* distorted cubic TaN(100) without adsorbates, surface Ta atom (bonded to 5 N, and to N of the adsorbate; 0.5 Å below the adsorbate-free surface's top heavy atom) beside reacted SiMe3(NHSiMe3) (split into C3H10NSi (on Ta) and C3H9Si (on Ta)), coverage 0.65 per nm²: r2SCAN ΔSCF on r2SCAN+rVV10 geometries (remark: its lab check passed, but had no case like this; the thin slab distorts; the surface is metastable, as it has a lower form; the slab is probably too thin, so it may be 0.4 eV off; other products may be lower) ΔBE(Ta 4f7/2) vs. the substrate peak 0.09 eV, initial-state component of the Ta 4f7/2 binding energy shift with respect to the substrate line -0.01 eV, Ta 4f7/2 core-level shift from the substrate line (final-state part only) 0.10 eV